Computed values

formula  symmetry  case  measured  method  remark  result
rhombohedral Ti2Se3  R-3m  +2% uniaxial strain along [11-20]  -  rVV10  -  volume 21.4 Å³/atom
tetragonal HfPdAgAl  P4_2/mmc  -  -  PBEsol  -  density of states within about 0.4 eV of the Fermi level 0.401 states/eV per atom
tetragonal Co7Pb  I4/mmm  -  -  PBEsol+DMFT  -  calculated band gap 0.00 eV
Mn2FePtNi8  Cm  -1.6% biaxial strain in the (100) plane  -  r2SCAN  -  volume 11.3 Å³/atom
cubic Au7Al  Fm-3m  -  -  PBEsol+D3(BJ)-ATM  without LO-TO splitting  highest zone-center phonon frequency 174 cm-1
Hf7Te  Fm-3m  -  -  AM05  doubtful: it includes the strain energy of another functional's geometry  formation energy -0.11 eV/atom
hexagonal BI3  P6_3/m  at 8 GPa  -  HSE06+D3  -  calculated band gap 2.53 eV
rhombohedral B3N2As  R32  -  -  rVV10  -  calculated smallest direct gap 1.603 eV
tetragonal YFeIn5  P4/mmm  -  -  PBEsol+DMFT  -  largest lasting moment of a d shell in the paramagnet 1.075 μB; largest instantaneous moment of a d shell 2.000 μB; mass enhancement of the quasiparticles 1.952
orthorhombic Hg2Pb3S3Se2  Imm2  -  -  PET-OMat-S (machine-learned potential)  -  volume 26.1 Å³/atom
Pt2CuAl  P2/m  +2% uniaxial strain along [001], other dimensions held  -  r2SCAN  -  mean distance to the nearest neighbour 2.630 Å; shortest distance from Pt to its first shell of neighbours 2.630 Å; longest distance from Pt to its first shell of neighbours 2.863 Å
Ni2TaAl  P4/mmm  -  -  rSCAN  -  volume 12.8 Å³/atom
A15 V3Al  -  +1% biaxial strain in the (001) plane  -  PBEsol  -  density of states within about 0.2 eV of the Fermi level 1.644 states/eV per atom; mean in-plane stress, positive in tension -0.401 GPa
rhombohedral Ge2SiC  R3m  -  -  WC  -  volume 16.4 Å³/atom
tetragonal PuPd2Si2  I4/mmm  +2.4% biaxial strain in the (110) plane  -  HSE06  -  calculated band gap 0.00 eV
C8H2Cl4O4  C2/m  at 6 GPa  -  r2SCAN+rVV10  doubtful  mean electron effective mass 1.92 m_e
La3Cu3Bi4  I-43d  -  -  r2SCAN  -  calculated smallest direct gap 0.475 eV
tetragonal In2Sc3Ga2P7  I4mm  -  -  PBEsol  -  volume 18.6 Å³/atom
BaPtGe  P213  -3% biaxial strain in the (001) plane  -  TPSS  -  density of states within about 0.4 eV of the Fermi level 0.295 states/eV per atom
rhombohedral Ti2Nb2CrN5  R-3m  R-3m order with 14% unlike pairs  -  PBEsol  -  net magnetic moment 0.19 μB/atom
tetragonal Ti2RhNiAg2Al2  P-4m2  -  -  r2SCAN  -  density of states within about 0.4 eV of the Fermi level 0.601 states/eV per atom
HfTi2SiC4  P3m1  -  -  r2SCAN  doubtful  hole mass (harmonic mean over directions) 1.328 m_e
tetragonal LiSr2AuO4  P4/mmm  +2% biaxial strain in the (001) plane  -  HSE06  -  mean electron effective mass 0.88 m_e
beta-MoGe2  -  -  MoGe2 (phase not stated): band gap = 0 eV (metallic, no gap)  N12-SX  -  calculated band gap 0.00 eV